r2SCAN+rVV10 predicts that butanal adsorbed on Si(100)-(2×1), with one H on each dimer atom (coverage 0.85 per nm², reacted: C4H9O (with H from the surface, on Si)) (remark: not checked against measurements; other products may be lower) has an E_ads for reactive adsorption from the gas phase (negative if exothermic) of -1.90 eV.

r2SCAN+rVV10 gives SiH2I2 adsorbed on OH-terminated amorphous InGaZnO4 (6.9 OH nm⁻²) (coverage 0.86 per nm², reacted: split into SiH2 (on O), I (on Zn) and I (on In), 2 I-Si bonds opened) (remark: not checked against measurements; one small patch, and a learned potential made the glass; the surface is metastable, as it has a lower form; other products may be lower) an E_ads for reactive adsorption from the gas phase (negative if exothermic) of -3.65 eV.

HSE06-D3//r2SCAN+rVV10 gives MoOCl4 adsorbed on OH-terminated amorphous HfO2 (6.7 OH nm⁻²) (coverage 0.84 per nm², reacted: split into MoOCl3 (on O) and Cl (on Hf), 1 Mo-Cl bond opened) (remark: not checked against measurements; one small patch, and a learned potential made the glass; other products may be lower) an E_ads for reactive adsorption from the gas phase (negative if exothermic) of -2.32 eV.

r2SCAN+rVV10 gives the Ni(PF3)4 adsorption complex on clean Cu(111) (coverage 1.14 per nm², reacted: split into NiP3F9 (on Cu) and PF3 (on Cu), 1 Ni-P bond opened) (remark: this method missed its lab check; other products may be lower) an E_ads for reactive adsorption from the gas phase (negative if exothermic) of -1.92 eV.

RPBE-D3//r2SCAN+rVV10 gives Hf(OtBu)4 adsorbed on hydroxylated anatase TiO2(001), with 4.7 terminal OH per nm² (coverage 0.39 per nm², reacted: HfC16H37O4 (with H from the surface, on O)) (remark: not checked against measurements; the real surface's reconstruction is left out; other products may be lower) an E_ads for reactive adsorption from the gas phase (negative if exothermic) of -1.62 eV.

rev-vdW-DF2 gives SiHCl3 adsorbed on bare Rh(111) (coverage 1.01 per nm², reacted: split into SiCl2 (on Rh), H (on Rh) and Cl (on Rh), 1 Si-H and 1 Si-Cl bonds opened) (remark: the same calculation in r2SCAN+rVV10 missed its lab check; other products may be lower) an E_ads for reactive adsorption from the gas phase (negative if exothermic) of -3.07 eV.

rev-vdW-DF2//r2SCAN+rVV10 gives GaMe3 adsorbed on fluorinated rutile SnO2(110), with 4.7 terminal F and 4.7 bridging F per nm² (coverage 0.78 per nm², reacted: split into GaCH3 (on F and O) and C2H6 (unbound), 2 Ga-C bonds opened and 1 C-C bond formed) (remark: not checked against measurements; electrons probably enter the slab's conduction band, so it's sensitive to the cell and method; depends on the slab's thickness; other products may be lower) an E_ads for reactive adsorption from the gas phase (negative if exothermic) of -3.22 eV.

vdW-DF2 predicts that Ta(NMe2)5 adsorbed on bare Mo(110) (coverage 0.89 per nm², reacted: split into TaC8H24N4 (on Mo) and C2H6N (on Mo), 1 Ta-N bond opened) (remark: the same calculation in r2SCAN+rVV10 missed its lab check; other products may be lower) has an E_ads for reactive adsorption from the gas phase (negative if exothermic) of -0.99 eV.

RPBE-D3//r2SCAN+rVV10 predicts that atomic F adsorbed on amorphous SiO2 with 4.1 Si-CH3 per nm² (coverage 0.69 per nm², reacted: on 1 Si, CH3 came loose from the slab, and in the surface 1 Si-C bond opened) (remark: not checked against measurements; one small patch, and a learned potential made the glass; other products may be lower) has an E_ads for reactive adsorption from the gas phase (negative if exothermic) of -3.04 eV.

vdW-DF2 gives TiN(111) with 1 ML O on the next N sites, H on 1/3 of the O, and adsorbed N2O (coverage 1.08 per nm², reacted: split into N2 (unbound) and O (on Ti), 1 N-O bond opened) (remark: not checked against measurements; an idealized termination; other products may be lower) an E_ads for reactive adsorption from the gas phase (negative if exothermic) of -4.38 eV.

ωB97M-V//r2SCAN+rVV10 gives HF/wz-ZnO(10-10) (clean) (coverage 0.75 per nm², reacted: split into F (on Zn) and H (on O), 1 F-H bond opened) (remark: not checked against measurements) an E_ads for reactive adsorption from the gas phase (negative if exothermic) of -1.57 eV.

RPBE-D3//r2SCAN+rVV10 gives the N adatom on β-Si3N4(0001) bearing 6.0 NH2 and 6.0 NH groups per nm² (coverage 0.67 per nm², reacted: NH (with H from the surface, on N)) (remark: not checked against measurements; other products may be lower) an E_ads for reactive adsorption from the gas phase (negative if exothermic) of -2.89 eV.

HSE06-D3//r2SCAN+rVV10 predicts that EtOH adsorbed on hydroxylated bixbyite Y2O3(111), with 3.1 bridging OH per nm² (coverage 0.52 per nm², reacted: split into C2H5O (on Y) and H (on O), 1 O-H bond opened) (remark: not checked against measurements; other products may be lower) has an E_ads for reactive adsorption from the gas phase (negative if exothermic) of -1.59 eV.

ωB97M-V//r2SCAN+rVV10 gives HCl adsorbed on AlN(0001), with OH on three in four of the top Al atoms and H2O on the rest (coverage 1.00 per nm², reacted: split into Cl (unbound) and H (on O), 1 Cl-H bond opened) (remark: not checked against measurements; the slab has an unscreened polarization field; the surface is metastable, as it has a lower form; other products may be lower) an E_ads for reactive adsorption from the gas phase (negative if exothermic) of -0.77 eV.

RPBE-D3//r2SCAN+rVV10 predicts that Ta(NMe2)5 adsorbed on bare Ge(100), with buckled dimers (p(2×2)) (coverage 0.78 per nm², reacted: split into TaC8H24N4 (on Ge) and C2H6N (on Ge), 1 Ta-N bond opened) (remark: the same calculation in r2SCAN+rVV10 missed its lab check; other products may be lower) has an E_ads for reactive adsorption from the gas phase (negative if exothermic) of -1.43 eV.

rev-vdW-DF2 gives clean Si-Co-Si trilayer-terminated CoSi2(111) with adsorbed SOCl2 (coverage 0.91 per nm², reacted: split into SO (on Co and Si) and 2 × Cl (on Co and Si), 2 S-Cl bonds opened) (remark: not checked against measurements; other products may be lower) an E_ads for reactive adsorption from the gas phase (negative if exothermic) of -4.54 eV.